First-principles data

We ran r²SCAN+U on FeP3O9 (P-1) and found that its Bader volume averaged over Fe sites is 7.6 Å3, its Bader volume averaged over P sites is 2.9 Å3 and its Bader volume averaged over O sites is 15.5 Å3.

We ran r2SCAN on Sr3Al2Ge4 (C2/m) and found that its Bader volume averaged over Sr sites is 20.1 Å3, its Bader volume averaged over Al sites is 10.9 Å3 and its Bader volume averaged over Ge sites is 34.8 Å3.

We ran r²SCAN+rVV10 on Tl4ZnBr6 (P4/mnc) and found that its Bader volume averaged over Tl sites is 29.2 Å3, its Bader volume averaged over Zn sites is 12.2 Å3 and its Bader volume averaged over Br sites is 34.0 Å3.

We ran r2SCAN on VNi4Pt4 (P1) and found that its Bader volume averaged over V sites is 8.9 Å3, its Bader volume averaged over Ni sites is 10.5 Å3 and its Bader volume averaged over Pt sites is 16.6 Å3.

We ran r2SCAN on SrLa2IrO6 (P21/c) and found that its Bader volume averaged over La sites is 18.8 Å3, its Bader volume averaged over Sr sites is 15.3 Å3, its Bader volume averaged over Ir sites is 12.3 Å3 and its Bader volume averaged over O sites is 13.5 Å3.

We ran r2SCAN on Ti6Rh2N (P21/c) and found that its Bader volume averaged over Ti sites is 11.5 Å3, its Bader volume averaged over Rh sites is 26.6 Å3 and its Bader volume averaged over N sites is 11.0 Å3.

We ran r2SCAN on Bi4NiS7 (C2/m) and found that its Bader volume averaged over Bi sites is 22.5 Å3, its Bader volume averaged over Ni sites is 11.7 Å3 and its Bader volume averaged over S sites is 26.8 Å3.

When Mg6RhAg (I4/mmm) is calculated with r2SCAN, the Bader volume averaged over Mg sites is 12.9 Å3, the Bader volume averaged over Rh sites is 44.9 Å3 and the Bader volume averaged over Ag sites is 31.1 Å3.

We ran r²SCAN+rVV10 on CsLuP2Se7 (C2) and found that its Bader volume averaged over Cs sites is 39.4 Å3, its Bader volume averaged over Lu sites is 14.8 Å3, its Bader volume averaged over P sites is 14.9 Å3 and its Bader volume averaged over Se sites is 34.9 Å3.

When Y2Pd4Ga3Ge (P-4m2) is calculated with r2SCAN, the Bader volume averaged over Y sites is 16.1 Å3, the Bader volume averaged over Pd sites is 21.4 Å3, the Bader volume averaged over Ga sites is 15.8 Å3 and the Bader volume averaged over Ge sites is 17.7 Å3.

We ran r2SCAN on Li4Y3NpSe8 (R-3m) and found that its Bader volume averaged over Li sites is 4.1 Å3, its Bader volume averaged over Y sites is 15.0 Å3, its Bader volume averaged over Np sites is 21.4 Å3 and its Bader volume averaged over Se sites is 36.8 Å3.

When SrAs2 (Pnma) is calculated with r²SCAN+rVV10, the Bader volume averaged over Sr sites is 19.1 Å3 and the Bader volume averaged over As sites is 28.8 Å3.

We ran r2SCAN on Sr3Pt5In6 (Pmmn) and found that its Bader volume averaged over Sr sites is 18.2 Å3, its Bader volume averaged over Pt sites is 27.4 Å3 and its Bader volume averaged over In sites is 20.6 Å3.

We ran r2SCAN on ZrTi2InC (P4/mmm) and found that its Bader volume averaged over Zr sites is 15.0 Å3, its Bader volume averaged over Ti sites is 12.0 Å3, its Bader volume averaged over In sites is 29.1 Å3 and its Bader volume averaged over C sites is 14.8 Å3.

We ran r²SCAN+U on MgIn2CrF6 (I4/mmm) and found that its Bader volume averaged over Mg sites is 4.5 Å3, its Bader volume averaged over In sites is 23.3 Å3, its Bader volume averaged over Cr sites is 10.0 Å3 and its Bader volume averaged over F sites is 13.5 Å3.

When Tl2AgZnBr5 (Cmc21) is calculated with r²SCAN+rVV10, the Bader volume averaged over Tl sites is 30.2 Å3, the Bader volume averaged over Ag sites is 20.8 Å3, the Bader volume averaged over Zn sites is 13.5 Å3 and the Bader volume averaged over Br sites is 34.2 Å3.

When C15H15NO5 (P-1) is calculated with r²SCAN+rVV10, the Bader volume averaged over C sites is 9.5 Å3, the Bader volume averaged over H sites is 4.7 Å3, the Bader volume averaged over O sites is 16.3 Å3 and the Bader volume averaged over N sites is 13.1 Å3.

When Mn4ZnAlC2 (P-6m2) is calculated with r2SCAN, the Bader volume averaged over Mn sites is 10.7 Å3, the Bader volume averaged over Zn sites is 15.8 Å3, the Bader volume averaged over Al sites is 14.0 Å3 and the Bader volume averaged over C sites is 9.3 Å3.

We ran r2SCAN on Ca3Ga2Ge3 (Cmcm) and found that its Bader volume averaged over Ca sites is 14.8 Å3, its Bader volume averaged over Ga sites is 24.5 Å3 and its Bader volume averaged over Ge sites is 30.2 Å3.

When Nb5Ga4 (P63/mcm) is calculated with r2SCAN, the Bader volume averaged over Nb sites is 16.0 Å3 and the Bader volume averaged over Ga sites is 17.3 Å3.

We ran r2SCAN on Pd7Te4 (P21212) and found that its Bader volume averaged over Pd sites is 18.1 Å3 and its Bader volume averaged over Te sites is 23.0 Å3.

We ran r²SCAN+rVV10 on K2CdZr(C2O4)4·8H2O (I-4) and found that its Bader volume averaged over K sites is 19.3 Å3, its Bader volume averaged over Cd sites is 13.6 Å3, its Bader volume averaged over Zr sites is 9.8 Å3, its Bader volume averaged over H sites is 2.0 Å3, its Bader volume averaged over C sites is 5.4 Å3 and its Bader volume averaged over O sites is 16.9 Å3.

When La2PtCuGe2 (P-6m2) is calculated with r2SCAN, the Bader volume averaged over La sites is 22.2 Å3, the Bader volume averaged over Pt sites is 25.8 Å3, the Bader volume averaged over Cu sites is 18.6 Å3 and the Bader volume averaged over Ge sites is 23.6 Å3.

We ran r²SCAN+rVV10 on K6HgBr8 (R-3) and found that its Bader volume averaged over K sites is 21.5 Å3, its Bader volume averaged over Hg sites is 21.2 Å3 and its Bader volume averaged over Br sites is 41.0 Å3.

We ran r²SCAN+rVV10 on Na2TeCl5 (Cmcm) and found that its Bader volume averaged over Na sites is 9.6 Å3, its Bader volume averaged over Te sites is 21.8 Å3 and its Bader volume averaged over Cl sites is 34.5 Å3.

We ran r2SCAN on Pr3ReO7 (Cmcm) and found that its Bader volume averaged over Pr sites is 17.0 Å3, its Bader volume averaged over Re sites is 10.3 Å3 and its Bader volume averaged over O sites is 13.8 Å3.

We ran r²SCAN+rVV10 on Ba4Hf3S10 (I4/mmm) and found that its Bader volume averaged over Ba sites is 27.4 Å3, its Bader volume averaged over Hf sites is 11.7 Å3 and its Bader volume averaged over S sites is 29.2 Å3.

When CaBi2RuO8 (P2/m) is calculated with r2SCAN, the Bader volume averaged over Ca sites is 11.3 Å3, the Bader volume averaged over Bi sites is 14.1 Å3, the Bader volume averaged over Ru sites is 10.3 Å3 and the Bader volume averaged over O sites is 13.9 Å3.

We ran r2SCAN on NiTi2S4 (Cm) and found that its Bader volume averaged over Ni sites is 11.6 Å3, its Bader volume averaged over Ti sites is 9.0 Å3 and its Bader volume averaged over S sites is 22.5 Å3.

We ran r2SCAN on Ca(HSeO3)2·H2O (P-1) and found that its Bader volume averaged over Ca sites is 11.7 Å3, its Bader volume averaged over H sites is 1.6 Å3, its Bader volume averaged over Se sites is 16.8 Å3 and its Bader volume averaged over O sites is 16.0 Å3.

When Nb2VRu3 (P4/mmm) is calculated with r2SCAN, the Bader volume averaged over Nb sites is 13.6 Å3, the Bader volume averaged over V sites is 9.0 Å3 and the Bader volume averaged over Ru sites is 17.9 Å3.

When C14H12CoN4O2 (C2/c) is calculated with r²SCAN+rVV10, the Bader volume averaged over Co sites is 11.9 Å3, the Bader volume averaged over C sites is 9.5 Å3, the Bader volume averaged over O sites is 19.4 Å3, the Bader volume averaged over N sites is 16.3 Å3 and the Bader volume averaged over H sites is 6.2 Å3.